Simulation summary

According to MACE-MPA-0+D3(BJ) (machine-learned potential), ordered In0.5Ga0.5S0.5Se0.5 in Cm, monoclinic has a heat of formation of -0.53 eV per atom.
At the hybrid DFT (HSE06) level, Cu3BiTe4 in I4/mmm, tetragonal shows a heat of formation of 0.05 eV per atom.
At the DFT-LDA level, LuCuGa in P6_3/mmc, hexagonal shows a heat of formation of -0.51 eV per atom.
According to SOGGA11, KRbAuBr3I in Pm, monoclinic has a heat of formation of -0.98 eV per atom.
At the r²SCAN+D3(BJ) level, In6Te3Se2S in P1, triclinic shows a heat of formation of -0.53 eV per atom.
At the RPA@r²SCAN level, BeGa2SiN4 in I-42m, tetragonal shows a heat of formation of -0.94 eV per atom.
According to DFT (PBEsol), Al6PAs5 in P-4m2, tetragonal has a heat of formation of -0.45 eV per atom.
According to DFT-LDA, ordered In2Sb0.5P0.5Bi in I-4, tetragonal has a heat of formation of -0.06 eV per atom.